Formula	System	Theory	Remark	Result
amorphous InGaZnO4 with a low mass density of 5.53 g cm⁻³	O atom (bonded to 2 In and 1 Zn at 1.85 to 2.10 Å), defect-free, melt-quenched sample 2	r2SCAN with semicore states	such values missed their lab check; a learned potential made the glass	C_Q (e²qQ/h) of ¹⁷O 3.90 MHz
amorphous indium gallium zinc oxide with an atomic ratio of In:Ga:Zn = 1:1:2	O atom (bonded to 2 In and 2 Zn; 3.85 Å from the defect) at interstitial H (charge -1; as a hydroxyl; nearest metals Ga at 2.3 Å, Zn at 2.4 Å, Zn at 2.5 Å, Ga at 2.6 Å and In at 2.8 Å)	LAK on r2SCAN geometries	such values missed their lab check; a learned potential made the glass; metals trap two of the electrons, and in HSE06 such forms are almost never as stable as charge +1; includes a lasting rearrangement of the glass	C_Q (e²qQ/h) of ¹⁷O -2.00 MHz
amorphous Ga2O3 (a-Ga2O3)	O atom (bonded to 3 Ga; 2.43 Å from the defect) at an O vacancy holding two H (charge +2; as one H on metal and a hydroxyl; the missing O was bonded to 3 Ga; nearest metals Ga at 1.8 Å, Ga at 1.9 Å, Ga at 2.4 Å, Ga at 3.1 Å and Ga at 3.5 Å)	r²SCAN	such values missed their lab check; a learned potential made the glass	C_Q (e²qQ/h) of ¹⁷O 6.48 MHz; asymmetry ηQ of the quadrupole coupling tensor 0.36
amorphous indium gallium zinc oxide with an atomic ratio of In:Ga:Zn = 10:1:1	O atom (bonded to 3 In at 2.10 to 2.15 Å) (the higher in coupling of 2 such), defect-free, melt-quenched sample 2	LAK on r2SCAN geometries	such values missed their lab check; a learned potential made the glass	C_Q (e²qQ/h) of ¹⁷O 4.51 MHz
In-Zn-O in the amorphous phase (In:Zn at. ratio 1:1)	O atom (bonded to 1 In and 3 Zn at 1.95 to 2.48 Å), defect-free, melt-quenched sample 4	r²SCAN	such values missed their lab check; a learned potential made the glass; the sign means little, as η is near 1	C_Q (e²qQ/h) of ¹⁷O 4.19 MHz; asymmetry ηQ of the quadrupole coupling tensor 0.97
amorphous indium gallium zinc oxide with an atomic ratio of In:Ga:Zn = 2:1:1	O atom (bonded to 3 In and 1 Zn; to 2 In and 1 Zn without the defect; 3.63 Å from the defect) at interstitial H (charge -1; as a hydroxyl; nearest metals In at 2.7 Å, In at 2.8 Å, In at 2.9 Å, Ga at 2.9 Å and Ga at 2.9 Å)	r²SCAN	such values missed their lab check; a learned potential made the glass; metals trap two of the electrons, and in HSE06 such forms are almost never as stable as charge +1; includes a lasting rearrangement of the glass; the sign means little, as η is near 1	C_Q (e²qQ/h) of ¹⁷O 2.89 MHz; asymmetry ηQ of the quadrupole coupling tensor 0.93
amorphous indium gallium zinc oxide with an atomic ratio of In:Ga:Zn = 3:1:2	O atom (bonded to 2 In, 1 Ga and 1 Zn; 3.10 Å from the defect) at an O vacancy (charge +2; the missing O was bonded to 1 In and 2 Zn; nearest metals Zn at 2.2 Å, In at 2.6 Å, Zn at 2.9 Å, Zn at 3.2 Å and In at 3.2 Å)	r²SCAN	such values missed their lab check; a learned potential made the glass	C_Q (e²qQ/h) of ¹⁷O -1.72 MHz; asymmetry ηQ of the quadrupole coupling tensor 0.46